DFT results

GGA-PBEsol gives Co3Ni2Si10 (R-3m) (under uniaxial strain of -1% in the [1-100] direction) a density of states N(E) averaged over approximately EF ± 0.4 eV of 0.232 states/eV per atom, a strain energy of 0.787 meV per atom and a uniaxial stress σ (positive in tension) of -2.125 GPa.

PW91 gives Pd6Si2Ge (P-62c) a density of states N(E) averaged over approximately EF ± 0.4 eV of 0.209 states/eV per atom.

rSCAN gives ordered Ta0.5Nb0.5C (P-6) (same cell size and shape as TaNbN2) a density of states N(E) averaged over approximately EF ± 0.4 eV of 0.532 states/eV per atom.

GGA-PBE gives WCo3Si8 (Cmmm) a density of states N(E) averaged over approximately EF ± 0.4 eV of 0.473 states/eV per atom.

GGA-PBE predicts that Hf2CN (C2/m) (C2/m order) has a density of states N(E) averaged over approximately EF ± 0.4 eV of 0.301 states/eV per atom.

GGA-PBE predicts that Ta6CN5 (P2/m) (pressurized to 3 GPa) has a density of states N(E) averaged over approximately EF ± 0.4 eV of 0.386 states/eV per atom.

GGA-PBE gives MnCoGa2 (I4/mmm) (under uniaxial strain of -2.25% in the [001] direction) a density of states N(E) averaged over approximately EF ± 0.4 eV of 0.692 states/eV per atom and a largest local magnetic moment (spin contribution) of 2.615 μ_B.

RPBE gives VW3Ge4Si4 (Imm2) a density of states N(E) averaged over approximately EF ± 0.4 eV of 0.287 states/eV per atom.

PBE+D3(BJ) predicts that WMo2VS8 (P3m1) has a density of states N(E) averaged over approximately EF ± 0.4 eV of 0.156 states/eV per atom, a spin polarization near the Fermi level of -22.01 % and a largest local magnetic moment (spin contribution) of 0.697 μ_B.

rev-vdW-DF2 gives Nb7MoN8 (Pmm2) (+1.6% isotropic strain within the (010) plane) a density of states N(E) averaged over approximately EF ± 0.4 eV of 0.246 states/eV per atom.

GGA-PBE gives Cr3SiO8 (Pmmm) a density of states N(E) averaged over approximately EF ± 0.4 eV of 0.312 states/eV per atom, a spin polarization near the Fermi level of 99.41 % and a largest local magnetic moment (spin contribution) of 1.761 μ_B.

r²SCAN gives ordered W0.5Mo0.5N (P-3m1) (+1% isotropic strain within the (11-20) plane) a density of states N(E) averaged over approximately EF ± 0.4 eV of 0.453 states/eV per atom, a strain energy of 4.482 meV per atom and an average of the two in-plane principal stresses (tension taken as positive) of 7.294 GPa.

r²SCAN gives WSiC2 (P3m1) a density of states N(E) averaged over approximately EF ± 0.4 eV of 0.318 states/eV per atom.

GGA-PBE predicts that Hf5TiN6 (P4/mmm) (under uniaxial strain of -1% in the [100] direction) has a density of states N(E) averaged over approximately EF ± 0.4 eV of 0.331 states/eV per atom.

RPBE predicts that Fe2CoPd (P4mm) has a density of states N(E) averaged over approximately EF ± 0.4 eV of 0.770 states/eV per atom, a spin polarization near the Fermi level of -58.21 % and a largest local magnetic moment (spin contribution) of 2.954 μ_B.

GGA-PBEsol predicts that Co2ZnO3 (C2/m) (NSP calculation) has a density of states N(E) averaged over approximately EF ± 0.4 eV of 1.129 states/eV per atom.

PBE+D3(BJ) gives PtSSe (P3m1) (P3m1 site ordering, fraction of unlike pairs = 25%) a density of states N(E) averaged over approximately EF ± 0.4 eV of 0.210 states/eV per atom.

r²SCAN gives In7AlN7As (Pm) a density of states N(E) averaged over approximately EF ± 0.4 eV of 0.052 states/eV per atom.

DFT-LDA predicts that Ta2WReS8 (Pmm2) (+1% isotropic strain within the (010) plane) has a density of states N(E) averaged over approximately EF ± 0.4 eV of 0.216 states/eV per atom.

GGA-PBE gives inverse spinel triiron tetraoxide a density of states N(E) averaged over approximately EF ± 0.4 eV of 0.431 states/eV per atom, a spin polarization near the Fermi level of -82.97 % and a largest local magnetic moment (spin contribution) of 4.055 μ_B. When it is measured, the ordered moment is 3.82 μB (for Fe, A site, polarized neutron diffraction).

GGA-PBE gives ordered ScTaAl1.5Ga0.5Si2 (C2) (-3% (001) biaxial strain, out-of-plane dimension fixed) a density of states N(E) averaged over approximately EF ± 0.4 eV of 0.638 states/eV per atom, a strain energy of 30.50 meV per atom and an average of the two in-plane principal stresses (tension taken as positive) of -10.47 GPa.

DFT-LDA gives W3VS8 (P-6m2) (-0.75% isotropic strain within the (0001) plane) a density of states N(E) averaged over approximately EF ± 0.4 eV of 0.206 states/eV per atom.

GGA-PBEsol gives ordered Hf1.5Zr1.5Al3C5 (P-3m1) (-3% axial strain along [0001] at fixed cross-section) a density of states N(E) averaged over approximately EF ± 0.4 eV of 0.092 states/eV per atom, a strain energy of 13.73 meV per atom and a uniaxial stress σ (positive in tension) of -12.32 GPa.

GFN1-xTB (tight binding) gives TaW2MoS8 (P3m1) a density of states N(E) averaged over approximately EF ± 0.4 eV of 0.237 states/eV per atom, an arithmetic mean of the Voigt and Reuss shear moduli of 27.27 GPa, a VRH Young's modulus of 71.02 GPa, an elastic stiffness c11 of 176.2 GPa, an elastic stiffness c12 of 42.89 GPa and an elastic stiffness c13 of 13.54 GPa.

DFT-LDA gives NbWMo2S8 (Cm) (under uniaxial strain of +1.2% in the [010] direction) (remark: doubtful: the average over energy may be far from the value at the Fermi level itself, and can even change the other way) a density of states N(E) averaged over approximately EF ± 0.4 eV of 0.233 states/eV per atom.

GGA-PBE gives AuCuSn2 (P-3m1) a density of states N(E) averaged over approximately EF ± 0.4 eV of 0.326 states/eV per atom.

GGA-PBE predicts that Cs2LiOs2O6 (R-3) has a density of states N(E) averaged over approximately EF ± 0.4 eV of 0.661 states/eV per atom, a spin polarization near the Fermi level of 5.24 % and a largest local magnetic moment (spin contribution) of 0.129 μ_B.

DFT-LDA gives TaSe2 (Pa-3) a density of states N(E) averaged over approximately EF ± 0.4 eV of 0.967 states/eV per atom and an energy relative to the 2H phase of 458.3 meV per atom.

GGA-PBE predicts that WTiSi4 (Cmme) has a density of states N(E) averaged over approximately EF ± 0.4 eV of 0.341 states/eV per atom.

optB88-vdW predicts that WMo2N3 (P-3m1) has a density of states N(E) averaged over approximately EF ± 0.4 eV of 0.459 states/eV per atom.

r²SCAN predicts that ZrNi6Si6 (P6/mmm) has a density of states N(E) averaged over approximately EF ± 0.4 eV of 0.533 states/eV per atom.

DFT-LDA predicts that NbMoS4 (Pmma) (pressurized to 2 GPa) (remark: doubtful) has a density of states N(E) averaged over approximately EF ± 0.4 eV of 0.466 states/eV per atom.